First-principles data

SiC7 [P-43m, no. 215], +2% biaxial strain in the (001) plane, other dimensions held by HSE06@PBE → theoretical smallest direct gap 3.630 eV